splitting of adsorbed SiClI$_{3}$ into adsorbed SiI$_{3}$ and one chlorine adatom on the silicon-terminated (10$\bar{1}$1) plane of hexagonal MoSi$_{2}$ | harmonic transition-state theory on optB88-vdW//rev-vdW-DF2 (remark: the same calculation in rev-vdW-DF2 missed its lab check on barriers; the surface itself rearranges) | log10 of the forward rate constant in s⁻¹ (200 °C) 4.1 | log10 of the forward rate constant in s⁻¹ (300 °C) 5.7 | log10 of the forward rate constant in s⁻¹ (400 °C) 6.9 | log10 of the reaction probability per collision from the gas (300 °C) -4.7